Calculated properties

formula; case; method; remark; result
amorphous Si3N4, surface groups: 4.3 NH2/nm² + 4.3 NH/nm²; "reaction [C2F3O2]* + Mo(CO)6 → [C2F3O2]Mo(CO)5* + CO at a full inhibitor layer of CF3COOH (bound by CF3COOH + NH2* → C2O2F3* + NH3; 3.4 per nm²), cell footprint 1.16 nm², gas pressure set to 10 Pa"; transition-state theory on rev-vdW-DF2//r2SCAN+rVV10; "not checked against measurements; its edge-sharing tetrahedra may be unusually reactive; one patch of a glass that a learned potential made; the slab has a lower form; with estimated vibrations"; "log10(net TOF / s⁻¹) at 150 °C, without competing reactions -12.4; log10(net TOF / s⁻¹) at 250 °C, without competing reactions -10.0; log10(net TOF / s⁻¹) at 350 °C, without competing reactions -8.4"
clean (0001) surface of ruthenium; "reaction C4H10O3P* + H2 → BuPO3H2 + H* at a full inhibitor layer of butylphosphonic acid (bound by BuPO3H2 → PC4H10O3* + ½ H2; 5.7 per nm²), cell footprint 1.57 nm², gas pressure set to 10 Pa"; transition-state theory on r2SCAN+rVV10; "this method missed its lab check on layers' densities and losses; includes a rearrangement of the surface; other bonds change too"; "log10(net TOF / s⁻¹) at 150 °C, without competing reactions -7.3; log10(net TOF / s⁻¹) at 250 °C, without competing reactions -4.0; log10(net TOF / s⁻¹) at 350 °C, without competing reactions -2.8; log10(net TOF / s⁻¹) at 450 °C, without competing reactions -2.1"
a-SiO2 (4.1 OH/nm²); "reaction [C4H10O2Si]H* + Ru(EtCp)2 → [C4H10O2Si]Ru(EtCp)* + EtCpH (Ru(EtCp)2 = bis(ethylcyclopentadienyl)ruthenium) at a full inhibitor layer of butyltrihydroxysilane (bound by Si(nBu)(OH)3 + H* → SiC4H11O2* + H2O; 2.8 per nm²), cell footprint 1.45 nm², gas pressure set to 10 Pa"; transition-state theory on rev-vdW-DF2//r2SCAN+rVV10; "not checked against measurements; one patch of a glass that a learned potential made; the slab has a lower form; with estimated vibrations"; "log10(net TOF / s⁻¹) at 150 °C, without competing reactions -20.2; log10(net TOF / s⁻¹) at 250 °C, without competing reactions -16.3; log10(net TOF / s⁻¹) at 350 °C, without competing reactions -13.6"
a-Al2O3 (7.2 OH/nm²); "reaction O-H* + MoCl5 → O-MoCl4* + HCl at a full inhibitor layer of hexanethiol (bound by HexSH + OH* → C6H13S* + H2O; 4.5 per nm²), less one molecule per cell,, cell footprint 1.11 nm², gas pressure set to 10 Pa"; transition-state theory on HSE06-D3(BJ)//r2SCAN+rVV10; "not checked against measurements; one patch of a glass that a learned potential made; the slab has a lower form; with estimated vibrations"; "log10(net TOF / s⁻¹) at 250 °C, without competing reactions -9.0; log10(net TOF / s⁻¹) at 400 °C, without competing reactions -7.5; log10(net TOF / s⁻¹) at 550 °C, without competing reactions -6.6"
a-HfO2 (6.7 OH/nm²); "reaction O-H* + Ru(tmm)(CO)3 → O-Ru(CO)3(tmm·H)* (Ru(tmm)(CO)3 = tricarbonyl(trimethylenemethane)ruthenium) at a full inhibitor layer of (dimethylamino)trimethylsilane (bound by SiMe3(NMe2) + H* → SiC3H9* + C2H7N; 2.5 per nm²), less one molecule per cell,, cell footprint 1.19 nm², gas pressure set to 10 Pa"; transition-state theory on rev-vdW-DF2//r2SCAN+rVV10; "not checked against measurements; one patch of a glass that a learned potential made; the product can fall back, so it assumes a further step that takes 1 s; with estimated vibrations"; "log10(net TOF / s⁻¹) at 150 °C, without competing reactions -17.4; log10(net TOF / s⁻¹) at 250 °C, without competing reactions -16.1; log10(net TOF / s⁻¹) at 350 °C, without competing reactions -15.9"
clean (110) surface of tungsten; "reaction Hf(NMe2)4 → C8H23HfN4* + H* (by C-H scission; Hf(NMe2)4 = tetrakis(dimethylamido)hafnium) at a full inhibitor layer of 1-hexyne (bound by BuCCH → C6H9* + ½ H2; 5.4 per nm²), cell footprint 1.48 nm², gas pressure set to 10 Pa"; transition-state theory on optB88-vdW//r2SCAN+rVV10; "not checked against measurements; from a constrained structure, not a true saddle; the final products' energy is unknown; with estimated vibrations"; "log10(net TOF / s⁻¹) at 150 °C, without competing reactions -56.1; log10(net TOF / s⁻¹) at 250 °C, without competing reactions -46.7; log10(net TOF / s⁻¹) at 350 °C, without competing reactions -40.2"